Computed values

When a neutral gold vacancy defect (site 1 of 5) in ZnAg3Au12 (space group P4/mmm) (32-atom cell, from the pure elements) is calculated with r2SCAN+SOC, the energy of formation is 0.71 eV.
We ran r2SCAN on a neutral Hf vacancy in HfRu2FeC (space group P4/mmm) (30-atom cell, from the pure elements) (remark: doubtful) and found that its energy of formation is 3.66 eV.
We ran r2SCAN on a neutral magnesium vacancy defect in LaMg2Si2 (space group I4/mmm) (25-atom cell, from the pure elements) and found that its energy of formation is 1.40 eV.
When a neutral carbon vacancy defect (next to 3 Mo and 3 Nb) in Mo2NbTaC2 (space group P3m1) (24-atom cell, from the pure elements) is calculated with PBEsol, the energy of formation is 2.46 eV.
We ran r2SCAN on a neutral sodium self-interstitial in LaNa3Cl6 (space group R-3) (30-atom cell, from the pure elements) and found that its energy of formation is 0.39 eV.
When a neutral nickel vacancy defect in W2NiCoP4 (space group P-3m1) (32-atom cell, from the pure elements) is calculated with LDA (remark: doubtful: it includes the strain energy of another functional's geometry), the energy of formation is 1.49 eV.
When a neutral Ni vacancy (4-fold site) in La2Ni3Zn5 (space group P-4m2) (30-atom cell, from the pure elements) is calculated with MS-PBEl (remark: doubtful: it includes the strain energy of another functional's geometry), the energy of formation is 0.89 eV.
We ran PET-OMAD-S (machine-learned potential) on a neutral carbon vacancy defect (next to 6 V) in V2Zr3C5 (space group R-3m) (40-atom cell, from the pure elements) and found that its energy of formation is 0.11 eV.
When a neutral S interstitial in Sc8P3Te3S (space group R-3m) (30-atom cell, from the pure elements) is calculated with MS2 (remark: doubtful: it includes the strain energy of another functional's geometry), the energy of formation is -4.46 eV.
When a neutral iridium vacancy defect (next to 8 Al and 2 Pt) in Al8CuPtIr2 (space group P422) (24-atom cell, from the pure elements) is calculated with SCAN (remark: doubtful: it includes the strain energy of another functional's geometry), the energy of formation is 2.52 eV.
When neutral tantalum on the chromium site in Al2CrTa3C2 (space group P3m1) (32-atom cell, from the pure elements) is calculated with BEEF-vdW (remark: doubtful: it includes the strain energy of another functional's geometry), the energy of formation is -0.52 eV.
We ran PBEsol on a neutral calcium self-interstitial in ordered Sr0.5Ca0.5O (space group P4/mmm) (32-atom cell, from the pure elements) and found that its energy of formation is 5.53 eV.
When neutral platinum on the palladium site in AlPdPt2 (space group P4/mbm) (32-atom cell, from the pure elements) is calculated with HSE06 (remark: doubtful: it includes the strain energy of another functional's geometry), the energy of formation is 0.06 eV.
We ran MACE-MPA-0 (machine-learned potential) on a neutral Mg-on-Zn antisite (site 1 of 2) in MgCdZn4O6 (space group P3) (36-atom cell, from the pure elements) and found that its energy of formation is -2.41 eV.
When a neutral Zn-on-B antisite in LaIr2Zn2B (space group P4/mmm) (24-atom cell, from the pure elements) is calculated with vdW-DF-cx (remark: doubtful: it includes the strain energy of another functional's geometry), the energy of formation is 2.33 eV.
When neutral zinc on the indium site (2-fold site) in In5ZnRh2 (space group P42/m) (32-atom cell, from the pure elements) is calculated with r2SCAN+SOC (remark: doubtful: it includes the strain energy of another functional's geometry), the energy of formation is 0.09 eV.
We ran PBEsol on a neutral Cl vacancy (site 1 of 6) in FrBrCl3 (space group P1) (30-atom cell, from the pure elements) and found that its energy of formation is 1.23 eV.
When a neutral scandium vacancy defect (next to 12 Sc) in Sc4Y (space group I4/mmm) (25-atom cell, Y-rich) is calculated with r2SCAN, the energy of formation is 1.97 eV.
When a neutral tin vacancy defect (next to 2 Sn) in Sn3AuSr3 (space group P-1) (28-atom cell, from the pure elements) is calculated with PET-OMAD-S (machine-learned potential), the energy of formation is 1.74 eV.
When a neutral Au-on-Pd antisite in PdAu (space group C2/m) (36-atom cell, Au-rich) is calculated with vdW-DF3-opt1 (remark: doubtful: it includes the strain energy of another functional's geometry), the energy of formation is -0.23 eV.
When neutral sulfur on the tin site (next to 2 Se and 4 Te) in Sn2SSeTe2 (space group C2/m) (36-atom cell, from the pure elements) is calculated with MACE-MPA-0 (machine-learned potential), the energy of formation is 1.65 eV.
When a neutral nitrogen vacancy defect (site 3 of 3) in Zr2HfN3 (space group P-6m2) (48-atom cell, from the pure elements) is calculated with HSE06 (remark: doubtful: it includes the strain energy of another functional's geometry), the energy of formation is 3.51 eV.
We ran r2SCAN on a neutral phosphorus vacancy defect in Ni4TaP2 (space group P42/mnm) (28-atom cell, from the pure elements) and found that its energy of formation is 3.45 eV.
When a neutral silver self-interstitial in Ag4Pd2Ca (space group I4/mmm) (28-atom cell, from the pure elements) is calculated with LDA (remark: doubtful: it includes the strain energy of another functional's geometry), the energy of formation is 2.04 eV.